formula & system & theory & remark & calculated band gap E$_g$ of the undoped host [eV] \\
\hline
GaN (space group P6_3mc) doped with 6.1×10²⁰ cm⁻³ of Se replacing 1.39% of the N atoms & non-SOC calculation, ordered array of neutral impurities, host at its undoped r2SCAN lattice constants & TASK on r2SCAN geometries & not checked against measurements & 2.982 \\